DFT results

Within DFT-PBEsol, MgZn2O3 (magnesium zinc oxide) (P-3m1, No. 164) ((0001)-plane biaxial strain: +4.5%) is found to have an ε(0) of 27.3.
magnesium metasilicate (C2/m, No. 12) (at a pressure of 6 GPa) was studied in DFT (r2SCAN), where its computed bandgap equals 5.43 eV. When MgSiO3 (enstatite, Pbca) at ambient pressure is measured, the band gap is 8.8 eV (300 K, normal-incidence specular reflectance).
In2PAs (P-4m2, No. 115) was studied in DFT-PBEsol, where its B_0 equals 60 GPa.
CdZnIn4O8 (cadmium zinc indium oxide) (F-43m, No. 216) was studied in PBE0@PBE, where its computed bandgap equals 3.38 eV.